Simulation summary

Compound  Space group  Case  experimental value  Theory  Remark  Average electron effective mass [mₑ]
AtBr2I  Cmc2_1, No. 36  -  -  r²SCAN+D3(BJ)  doubtful  0.35
Sr5Ge3O8  I4mm  -  -  GGA-PBEsol  -  0.38
CrFrTe2  R-3m, No. 166  -  -  TASK  -  0.26
AlAsIn5P5  P3m1, No. 156  with the lattice vectors of Ga5AlP5As  -  GGA-PBEsol  -  0.36
Li2SnF6  P321  -  -  GGA-PBEsol  -  0.78
C26H34N4  P-1, No. 2  -  -  SCC-DFTB+LJ (tight binding)  doubtful  8.85
Ba2CaO6Se  Fm-3m, No. 225  -  -  GGA-PBEsol  -  0.51
LiSeAsO  Cm  -  -  GGA-PBEsol  -  0.13
CsCl-type strontium monoxide  -  10 GPa  SrO (Fm-3m) at ambient pressure: electron mass = 0.77 m_e (polaron, Hall mobility)  LDA  -  0.45
Cs4CuRbSb2  R-3m, No. 166  +1% uniaxial deformation along [1-100]  -  r²SCAN  -  0.23
C4O2S4  P21/c  -  -  r²SCAN+D3(BJ)-ATM  -  2.25
K3SbO4  P-43n  -1.5% biaxial strain in the (001) plane  -  GGA-PBEsol  -  0.49
ordered W0.5Mo0.5O3  R3m, No. 160  -1% (0001) biaxial strain  -  MS2  -  0.81
Cl2H10N2O4Si3  P-1, No. 2  -  -  rVV10  doubtful  1.60
Ag2B2SSe3  C2  C2 order with 33% unlike pairs  -  GGA-PBEsol  -  0.33
BSb  P42/mnm  +2.4% shear strain between [110] and [001]  -  PBEsol+D3(BJ)  -  0.35
N3OTaY2  Immm, No. 71  -  -  HISS  -  0.27
ordered BeCl1.5I0.5  Cm, No. 8  -  -  r²SCAN+D3(BJ)  -  0.66
Cl2Ge2O2Zn  C2/m, No. 12  -  -  HLE17  -  0.77
germanium(IV) selenide  I-42d, No. 122  2 GPa  -  PBEsol+D3(BJ)-ATM  doubtful: it relaxed to a cell whose proportions differ from the given one's by over 8%  0.34
KYIn2Cl6  R3  -  -  HSE  -  0.90
C4H12Br6O4Ta2  P-1, No. 2  0.5 GPa  -  HSE12+SOC  doubtful  6.48
ordered In0.5Ga0.5P0.75As0.25  Pm, No. 6  -  -  GGA-PBEsol  doubtful: the gap is so narrow that the bands may be inverted  0.05
S2Se3TeW3  Cm, No. 8  -  -  GGA-PBEsol  -  0.58
Ba2La2O5  P21/c  -  -  SCAN  doubtful  1.86
potassium lithium tungstate  I-4, No. 82  -  -  TASK  doubtful  5.88
C9H11ClN2O  P-1, No. 2  1 GPa  -  SCAN+rVV10  doubtful  4.85
chalcopyrite BCuSe2  I-42d, No. 122  12 GPa  -  AM05  -  0.40
Mg3S5SeZn3  P1, No. 1  -  -  r²SCAN  -  0.23
O5Sr4Zn  I4, No. 79  -  -  GGA-PBEsol  -  0.36
gaspéite (nickelous carbonate)  -  -  -  r²SCAN  not the ground state; doubtful  2.98
Hg2Pb3S4Se  I-4m2, No. 119  with the lattice vectors of Cd3Hg2S4Se  -  GGA-PBEsol  doubtful  0.45